First-principles data

At the r2SCAN meta-GGA level, the Σ59 (553)[1-10] symmetric tilt grain boundary in CsCl-type RuAl shows a r$_{void}$,max (void center to nearest nucleus) of 2.04 Å.
At the r2SCAN meta-GGA level, the Σ53 (950)[001] symmetric tilt grain boundary in bcc Mo shows a r$_{void}$,max (void center to nearest nucleus) of 2.09 Å.